At the rev-vdW-DF2//r2SCAN+rVV10 level, the reaction C3H8(g) → CH(CH3)2* + H* (dissociative adsorption) at two neighbouring atoms of a step's edge (bare Si and bare Si) on 4H-polytype SiC, (000$\bar{1}$) surface with bilayer steps, remaining dangling bonds terminated by H (2.62 nm² cell) (remark: not checked against measurements; a structure isn't fully relaxed; its electronic state is in doubt) shows a ΔE$_{ads}$ before reaction (negative if bound) of -0.31 eV and a reaction energy relative to the separated reactants of -2.42 eV. According to binary-encounter-Bethe (BEB) theory on Hartree-Fock orbitals with an ωB97M-V threshold, gaseous SnMe3(NH2) (name: amidotrimethyltin) (remark: not checked against measurements) has a total electron-impact ionization cross section at 10 eV of 0.184 Å², a total electron-impact ionization cross section at 12 eV of 0.771 Å², a total electron-impact ionization cross section at 15 eV of 2.11 Å², a total electron-impact ionization cross section at 20 eV of 5.78 Å², a total electron-impact ionization cross section at 30 eV of 10.8 Å² and a total electron-impact ionization cross section at 50 eV of 14.8 Å². According to scalar-relativistic MP2, an isolated neutral B–Rb atom pair (lowest electronic state found, relative to the separate atoms) (remark: not checked against measurements) has an interatomic potential energy U(r) at r = 1.5 Å of 6.527 eV, an interatomic potential energy U(r) at r = 1.6 Å of 4.659 eV, an interatomic potential energy U(r) at r = 1.8 Å of 2.269 eV, an interatomic potential energy U(r) at r = 2 Å of 0.834 eV, an interatomic potential energy U(r) at r = 2.2 Å of -0.015 eV and an interatomic potential energy U(r) at r = 2.4 Å of -0.448 eV. According to optB88-vdW//rev-vdW-DF2, CoCl$_2$* + Si(CH$_3$)$_3$* → CoCl* + SiCl(CH$_3$)$_3$* on Co(0001) (remark: this method puts whole depositions too far uphill) has a reaction energy relative to isolated adsorbed species, without coadsorbate interactions of 0.73 eV. According to r2SCAN+rVV10 with HSE06 band edges, bismuth replacing tellurium in α-GeTe (with the pure elements as reservoirs) (remark: not checked against measurements) has a defect formation energy at mid-gap of 0.65 eV and a favoured charge state with the Fermi energy at the middle of the band gap of -1 e. At the vdW-DF2 level, GeCl$_4$ adsorbed on the clean Ru(0001) surface (coverage 0.99 per nm², reacted: split into GeCl (on Ru) and 3 × Cl (on Ru), 3 Ge-Cl bonds opened) shows a d$_{min}$(Ge_ads-Ru_surf) of 2.53 Å. At the rev-vdW-DF2 level, the reaction Ir(EtCp)(chd)* + O* → Ir(EtCp)* + cyclo[CH(O)CHCH2CH2CHCH]* on Ir(211) (chd: 1,3-cyclohexadiene) (remark: this method puts whole depositions too far uphill) shows a reaction energy relative to isolated adsorbed species, without coadsorbate interactions of -0.01 eV. At the ωB97M-V/SMD//B3LYP-D4 level, the cleavage of the Si–N bond by H$_3$PO$_4$ in water for the Si(CH$_2$SiH$_3$)(OH)$_2$-NHSiH$_3$ cluster model of SiCN (3 further explicit waters, etchant at 1 mol/L, associative path) (remark: this method missed its lab check; ωB97M-V's Si-N barriers are far below those from measured etch rates) shows a free energy of activation ΔG$_{act}$ (25 °C, max. rise from reactants or any prior minimum) of 39.3 kJ/mol, a log₁₀(k$_{TST}$/s⁻¹) per bond (25 °C, [etchant] = 1 M) of 5.9 and a log_10 of the per-bond second-order Eyring rate constant (M⁻¹ s⁻¹) at 25 °C in the dilute limit of 5.9. According to optB88-vdW//rev-vdW-DF2, the reaction Al(C2H5)Cl2* → AlCl2* + C2H5* on Al-terminated RuAl(100) (remark: the same calculation in rev-vdW-DF2 missed its lab check) has a forward activation barrier from the adsorbed reactant of 0.98 eV and a transition-state energy referenced to the vapor-phase reactant of -1.36 eV. According to r2SCAN on HSE06 geometries, sodium replacing gallium in wurtzite GaN (charge 0, spin 1, about Cs symmetry, nucleus: N with 3 Ga at 1.87 to 1.88 Å and 1 Na at 2.18 Å, 3.64 Å from the atom with the most spin) has a ¹⁴N quadrupole coupling constant e²qQ/h of -1.74 MHz and a spin-up minus spin-down electron count in the atom's Voronoi cell of 0.106 electrons. According to PBE0-D3(BJ) on r2SCAN+rVV10 geometries, the reaction Si-O + H2 → Si-H + H-O of one molecule with one Si-O bond in non-crystalline HfSiO$_4$ (at one 1.62 Å bond picked for a low transition state, with the attacked Si bonded to 4 O, and the leaving O to 1 Si and 2 Hf at angles of 98° and 155° to the bond) (remark: a learned potential made the glass; the attacked bond doesn't fully break) has a calculated Γ-point band gap of the cell at the transition state of 6.17 eV and a calculated zone-centre energy gap of the cell at the product geometry of 6.66 eV. At the r2SCAN level, lithium replacing aluminum in α-Al$_2$O$_3$ (R$\bar{3}$c) (charge -2, atom: Al with 6 O at 1.88 to 1.94 Å, 2.7 Å from the defect) shows a ground-state partial charge on aluminum from Bader analysis of 2.51 e and a shift in the QTAIM atomic charge of Al from its value in the defect-free crystal of 0.00 e.